formula, space group, case, theory, remark, result
HfTiV2O8, P2, +0.8% biaxial strain in the (001) plane, PBE, -, largest V–ligand distance in the first coordination shell 2.001 Å; out-of-plane strain normal to (001) -0.980 %
rhombohedral Mg2TiSiO6, "R3, #146", -, PBE, -, GH 95.07 GPa; Young's modulus (Voigt–Reuss–Hill average) 241.2 GPa; elastic modulus C11 353.5 GPa; elastic modulus C12 142.6 GPa; elastic modulus C13 77.97 GPa
tetragonal ordered CdS0.6Te0.4, "I-4m2, #119", -, Stillinger-Weber (force field), -, V/N 28.2 A^3/atom
Y3Ni4In4, Immm, -, PBE, -, V/N 20.1 A^3/atom
trigonal Ge11Si, "P3m1, #156", -, GFN1-xTB (tight binding), -, "elastic modulus C44 30.57 GPa; Hill-averaged Poisson ratio 0.294; calculated Vickers hardness (empirical relation) 4.999 GPa; aggregate compressional wave velocity VP 4.892 km s⁻¹; speed of sound (shear waves, polycrystal) 2.644 km s⁻¹; ΘD (elastic) 303.9 K"
orthorhombic MnTiO2Br2, "Pmm2, #25", -1% uniaxial strain along [100], rev-vdW-DF2, -, lattice parameter along the a axis 3.408 Å; unit-cell edge length b 3.795 Å; c 8.612 Å; density 4.393 g cm⁻³; mean nearest-neighbour distance 2.174 Å; shortest Br–neighbor distance in the first coordination shell 2.503 Å
tetragonal ordered Sc0.5In0.5N, "P4/mmm, #123", -, PBEsol, -, B0 194 GPa
trigonal TiAgAl, "P3m1, #156", -, PBE, -, V/N 16.9 A^3/atom
elpasolite Cs2LiYCl6, "Fm-3m, #225", "+2% uniaxial strain along [110], other dimensions held", r2SCAN, -, me* 1.48 mₑ
MgZn3O4, P-4m2, "+4.5% uniaxial strain along [110], other dimensions held", PBE0+D3(BJ), doubtful: it includes the strain energy of another functional's geometry, total energy per atom referenced to zero strain 19.70 meV atom⁻¹
monoclinic In5AlAs6, "Cm, #8", -, revPBE+D3(BJ), doubtful: it includes the strain energy of another functional's geometry, formation energy per atom -0.17 eV per atom
Cd2AsBr, -, "freestanding sheet, +2.4% uniaxial strain in its plane, at right angles to a shortest lattice vector, other dimensions held", PBE, -, theoretical electronic band gap 0.00 eV
monoclinic GeSi2N4, "Cc, #9", +2% biaxial strain in the (001) plane, PBEsol+D3(BJ), doubtful, hole effective mass (harmonic mean over directions) 1.259 mₑ
cubic ordered Mg0.75Zn0.25O, "Pm-3m, #221", -, rigid-ion Morse (force field), -, ΔE (vs. P3m1 phase) -127.1 meV atom⁻¹
NbAlN2, P3m1, at 12 GPa, PBE, -, V/N 11.4 A^3/atom
monoclinic Si3N2P2, "Pm, #6", -, PBE, -, formation energy per atom -0.28 eV per atom
WMoSe4, P-6m2, +4.5% biaxial strain in the (0001) plane, r²SCAN+rVV10, -, lowest ω_opt(Γ) (< 0 if imaginary) 21.53 1/cm
Nb2MnSi6, C222, +1% biaxial strain in the (001) plane, LDA, -, net magnetization 0.08 μB/atom
tetragonal TiNbRu2, "P4/mmm, #123", -2.25% uniaxial strain along [110], PBEsol, -, V/N 14.6 A^3/atom
hexagonal Co2PGe, "P-6m2, #187", -, PET-OMat-S (machine-learned potential), -, formation energy per atom -0.35 eV per atom
α-MgH2, P42/mnm, -, MS2, -, theoretical Eg^dir 5.206 eV
Hf2TeSeS2, -, "sheet, +1.5% biaxial strain in its plane", r2SCAN, -, me* 0.46 mₑ
trigonal ordered SnS1.5Se0.5, "P3m1, #156", -, rev-vdW-DF2, -, V/N 22.8 A^3/atom
Sn3Si5, Cmm2, -2% uniaxial strain along [100], LDA, -, "total energy per atom referenced to zero strain 3.650 meV atom⁻¹; uniaxial stress (+ tensile, − compressive) -2.377 GPa"